Formula; Space group; Case; Theory; Result; measured
LaTiAlGe2; I-4m2; -; r2SCAN; "lattice parameter a 4.110 Å; cell parameter along the c axis 12.03 Å; crystallographic density D_x 5.867 g/cc; avg. NN distance r_NN 2.737 Å"; -
rhombohedral Ga₅N₄P; R3m; -; r2SCAN; "lattice parameter a 3.300 Å; cell parameter along the c axis 41.09 Å; crystallographic density D_x 5.601 g/cc; avg. NN distance r_NN 1.981 Å"; -
B4 MgSe; -; ε_biax = -1% in the (0001) plane; r2SCAN; "lattice parameter a 4.180 Å; cell parameter along the c axis 6.874 Å; crystallographic density D_x 3.297 g/cc; avg. NN distance r_NN 2.562 Å; minimum first-shell coordination distance d_min of Se 2.562 Å; longest Se bond length in the first coordination shell 2.577 Å"; "unstrained MgSe (cubic): density = 4.2 g/cm³; unstrained MgSe (hexagonal, P63mc): a = 4.145, c = 6.723 Å"
trigonal InSc₄YN₆; P3m1; -; r2SCAN; "lattice parameter a 3.258 Å; cell parameter along the c axis 15.82 Å; crystallographic density D_x 5.339 g/cc; avg. NN distance r_NN 2.282 Å"; -
monoclinic ZrTe₂S; P2₁/m; -; r2SCAN+D3(BJ); "lattice parameter a 5.576 Å; lattice parameter b 3.873 Å; cell parameter along the c axis 10.03 Å; crystallographic density D_x 5.897 g/cc; avg. NN distance r_NN 2.636 Å; cell angle beta (conventional cell) 100.3 °"; -
AgZnAsO4; I-4; +1.5% biaxial strain in the (001) plane; r2SCAN; "lattice parameter a 5.123 Å; cell parameter along the c axis 7.741 Å; crystallographic density D_x 5.103 g/cc; avg. NN distance r_NN 1.835 Å; ε_⊥ (normal to the (001) plane) -3.331 %"; -
orthorhombic PdY₂Ge; Amm2; -; r2SCAN; "lattice parameter a 4.292 Å; lattice parameter b 3.922 Å; cell parameter along the c axis 10.87 Å; crystallographic density D_x 6.481 g/cc; avg. NN distance r_NN 2.874 Å"; -
tetragonal Al₃In₂As₅; I-4m2; at a pressure of 2 GPa; HSE06; "lattice parameter a 4.095 Å; cell parameter along the c axis 29.00 Å; crystallographic density D_x 4.680 g/cc; avg. NN distance r_NN 2.481 Å; minimum first-shell coordination distance d_min of As 2.450 Å; longest As bond length in the first coordination shell 2.595 Å"; -